Calculated properties

SnZrScC [P-3m1], neutral tin vacancy, 32-atom host supercell by r2SCAN → density of states within about 0.4 eV of the Fermi level 0.404 states/eV per atom
ZnRu5Ta4 [P4/mmm], neutral tantalum vacancy (8-fold site), 40-atom host supercell by r2SCAN+SOC → density of states within about 0.4 eV of the Fermi level 0.544 states/eV per atom
Sn3TaS8 [P2/m] by rVV10 → density of states within about 0.4 eV of the Fermi level 0.175 states/eV per atom
Ru7Lu4Ge6 [Im-3m] by HSE06 → density of states within about 0.4 eV of the Fermi level 0.528 states/eV per atom
AgGaTe2 [R3m] by HSE06 → density of states within about 0.4 eV of the Fermi level 0.128 states/eV per atom
RuTa3 [Pm-3n], substitutional iron impurity at the ruthenium site, sublattice concentration 1/8 by PBEsol → density of states within about 0.4 eV of the Fermi level 0.642 states/eV per atom
Ni5SiAs [P4/mmm], substitutional germanium impurity at the arsenic site, sublattice concentration 1/4 by r2SCAN → density of states within about 0.4 eV of the Fermi level 0.462 states/eV per atom
TaZr3S8 [R-3m], substitutional niobium impurity at the tantalum site, sublattice concentration 1/4 by rVV10 → density of states within about 0.4 eV of the Fermi level 0.342 states/eV per atom
Cr23C6 [Fm-3m], substitutional lutetium impurity at the chromium site (3-fold site), sublattice concentration 1/23 by r2SCAN → density of states within about 0.4 eV of the Fermi level 0.753 states/eV per atom
Ag4LaBa3 [P4/mmm], neutral lanthanum self-interstitial, 32-atom host supercell by HSEsol → density of states within about 0.4 eV of the Fermi level 0.699 states/eV per atom
In3AuMg12 [P4/mmm] by r2SCAN → density of states within about 0.4 eV of the Fermi level 0.400 states/eV per atom
MoP2 [Cmc21], substitutional aluminum impurity at the molybdenum site, sublattice concentration 1/12 by r2SCAN+rVV10 → density of states within about 0.4 eV of the Fermi level 0.204 states/eV per atom
La8SbP3Te4 [R-3m], neutral tellurium vacancy (site 1 of 2), 32-atom host supercell by PBEsol → density of states within about 0.4 eV of the Fermi level 0.512 states/eV per atom
Fe2Co5Ge [Pbam], Al substituting for Ge, 1 in 4 by HSE06 (remark: doubtful: the cell isn't fully relaxed) → density of states within about 0.4 eV of the Fermi level 0.230 states/eV per atom, spin polarisation near the Fermi level 1.25 %, net spin moment of the cell 61.26 μB, largest spin moment on one atom 3.359 μB
Ni2W [Immm], neutral tungsten vacancy, 27-atom host supercell by r2SCAN → density of states within about 0.4 eV of the Fermi level 0.659 states/eV per atom
SnPd6Te2 [Cm] by r2SCAN → density of states within about 0.4 eV of the Fermi level 0.432 states/eV per atom
GaTi4SiC2 [P-6m2] by PBEsol → density of states within about 0.4 eV of the Fermi level 0.371 states/eV per atom
HfTa2WC4 [R3m] by HSE06 → density of states within about 0.4 eV of the Fermi level 0.243 states/eV per atom
RhPt [P4/nmm], neutral Pt vacancy, 32-atom cell by r2SCAN → density of states within about 0.4 eV of the Fermi level 1.429 states/eV per atom
Nb5BSi3 [P63/mcm], Ga substituting for B, 1 in 4 by r2SCAN → density of states within about 0.4 eV of the Fermi level 0.435 states/eV per atom
Cu4Ba3P4 [P-3m1], neutral phosphorus vacancy (4-fold site), 33-atom host supercell by SOGGA → density of states within about 0.4 eV of the Fermi level 0.337 states/eV per atom
monoclinic IrBaO3 [C2/m] by r2SCAN → density of states within about 0.4 eV of the Fermi level 0.349 states/eV per atom, largest spin moment on one atom 0.594 μB
Ir3Ru2NiBa3Sb2As4 [P1] by r2SCAN → density of states within about 0.4 eV of the Fermi level 0.549 states/eV per atom, energy of mixing from Ba3NiRu2Ir3As6 and Ba3NiRu2Ir3Sb6 in the F222 structure 12.73 meV/atom
ZrB2 [P-3m1], Ni substituting for Zr, 1 in 18 by LDA → density of states within about 0.4 eV of the Fermi level 0.166 states/eV per atom
AgRuSc4 [P4/mmm], neutral silver vacancy, 24-atom host supercell by PBEsol → density of states within about 0.4 eV of the Fermi level 1.248 states/eV per atom
trigonal BaSi2 [P-3m1], Sc substituting for Ba, 25% Sc by HSE06 → density of states within about 0.4 eV of the Fermi level 0.226 states/eV per atom
Ti2Ni [Fd-3m], Pb substituting for Ti (14-fold site), 1 in 16 by HSE06 → density of states within about 0.4 eV of the Fermi level 0.541 states/eV per atom
AlB2 [P-3m1] by OFR2 → density of states within about 0.4 eV of the Fermi level 0.121 states/eV per atom
D022 Al3V, substitutional tin impurity at the aluminum site (site 2 of 2), sublattice concentration 1/27 by r2SCAN (remark: doubtful: the average over energy may be far from the value at the Fermi level itself, and can even change the other way) → density of states within about 0.4 eV of the Fermi level 0.220 states/eV per atom
purple plague (AuAl2) [Fm-3m], Pb substituting for Al, 1 in 16 by HSE06 → density of states within about 0.4 eV of the Fermi level 0.246 states/eV per atom
AgMgSr2 [P4/mmm], substitutional zinc impurity at the magnesium site, sublattice concentration 1/8 by r2SCAN → density of states within about 0.4 eV of the Fermi level 0.782 states/eV per atom
Ni4CoY2Ge3 [P-4m2], substitutional arsenic impurity at the germanium site (5-fold site), sublattice concentration 1/9 by BEEF-vdW → density of states within about 0.4 eV of the Fermi level 0.798 states/eV per atom, spin polarisation near the Fermi level -20.70 %, largest spin moment on one atom 1.663 μB